Simulation summary

Ce3ScO4Br4 (Amm2) by r2SCAN+rVV10 -> Ce 5d orbital occupancy per atom 1.2, normalized first moment of the occupied Ce 5d projected density of states about the VBM -5.31 eV, Ce 4f orbital occupancy per atom 1.2, normalized first moment of the occupied Ce 4f projected density of states about the VBM -0.58 eV, Sc 3d orbital occupancy per atom 1.2, normalized first moment of the occupied Sc 3d projected density of states about the VBM -5.25 eV